Simulation summary

fluorinated monoclinic HfO2(-111) surface (18.3 F/nm²), F atom (bonded to C; F-C 1.35 Å) of intact adsorbed hexafluorobutadiene, adsorbed at a surface density of 0.76 × 10¹⁴ per cm² by PBEsol ΔSCF on r2SCAN+rVV10 geometries (remark: not checked against measurements; the surface is metastable, as it has a lower form) → ΔBE(F 1s) vs. F bonded to C at 1.35 Å in C4F6(g) -0.68 eV